Calculated properties

Q: What does PBEsol on HSE06 geometries give for an Al-for-Zn substitution next to a Li-for-Zn substitution in GaInO4Zn (P2/m) (Ga and Zn ordered in rows, charge +1, spin 1/2, about C1 symmetry, nucleus: Zn with 4 O at 1.96 to 2.04 Å, 2.04 Å from the atom with the most spin)?
A: The zinc-67 nuclear quadrupole coupling constant (NQCC) is 9.58 MHz and the Voronoi spin population of the atom is 0.011 electrons.

Q: What does r2SCAN on HSE06 geometries give for a Li-for-Zn substitution next to a Na-for-Zn substitution in zincite (OZn) (charge -1, spin 1/2, about C1 symmetry, nucleus: Zn with 4 O at 1.95 to 1.99 Å, 4.7 Å from the atom with the most spin)?
A: The zinc-67 nuclear quadrupole coupling constant (NQCC) is -4.78 MHz and the Voronoi spin population of the atom is 0.009 electrons.

Q: What does r2SCAN on HSE06 geometries give for Hf on Al's site next to Zn on Al's site in wurtzite AlN (P63mc) (charge +1, spin 1/2, about Cs symmetry, nucleus: Zn with 4 N at 1.96 to 2.19 Å, part of the defect, 2.19 Å from the atom with the most spin)?
A: The zinc-67 nuclear quadrupole coupling constant (NQCC) is 46.9 MHz and the Voronoi spin population of the atom is 0.057 electrons.

Task: estimate the HSE result for a Ge-for-Al substitution next to a Zn-for-Al substitution in sapphire (Al2O3) (charge -1, spin 1/2, about C3 symmetry, nucleus: Zn with 6 O at 1.93 to 2.22 Å, part of the defect, 2.8 Å from the atom with the most spin) (remark: this charge is never the stable one).
Answer: zinc-67 nuclear quadrupole coupling constant (NQCC) 20.7 MHz, asymmetry parameter of the electric-field-gradient (EFG) tensor 0.00 and Voronoi spin population of the atom -0.001 electrons

Task: estimate the DD-PBE0 on HSE06 geometries result for Mg on Ga's site next to Zn on Ga's site in zinc-blende GaP (F-43m) (charge -1, spin 1/2, about Cs symmetry, nucleus: Zn with 4 P at 2.34 to 2.40 Å, part of the defect, 2.36 Å from the atom with the most spin) (remark: probably depends on the cell's size).
Answer: zinc-67 nuclear quadrupole coupling constant (NQCC) 13.2 MHz and Voronoi spin population of the atom 0.028 electrons